Calculated properties

Formula; Case; Functional; Remark; Stable charge with the Fermi level at the VBM of Al0.25Ga0.75N [e]; Stable charge with the Fermi level at the CBM of Al0.25Ga0.75N [e]
H interstitial near SiO₂ on both polar faces of Al₀.₂₅Ga₀.₇₅N; 3.6 Å inside a-SiO₂, from interface 1, the metal face (0001) of Al₀.₂₅Ga₀.₇₅N against SiO₂, bonded to 1 O in the +1 charge state and to 1 Si in the -1 state; DFT-HSE06; "one site in one model; shallow levels aren't counted; the defect moves or rebonds away from this site; its depth differs with its charge"; 1; -1
V_N–H complex near the Al₂O₃/Al₀.₂₅Ga₀.₇₅N(0001) interface; 1.5 Å into the Al₀.₂₅Ga₀.₇₅N from its (0001) gallium-face interface with Al₂O₃ (interface 1); TASK; "one site in one model; shallow levels aren't counted; the passivant doesn't stay bonded at the defect; includes a wider rearrangement of the stack; its depth differs with its charge"; 4; -2
•N≡Ga3 dangling bond with an added Cl, near the interface of Si₃N₄ on polar-face Al₀.₂₅Ga₀.₇₅N; 1.0 Å into the Al₀.₂₅Ga₀.₇₅N from its (0001̄) nitrogen-face interface with Si₃N₄ (interface 2); HISS; "one site in one model; shallow levels aren't counted; a lower structure may be missing; the passivant also bonds to other atoms; the passivant doesn't stay bonded at the defect; the defect moves or rebonds away from this site"; 2; -2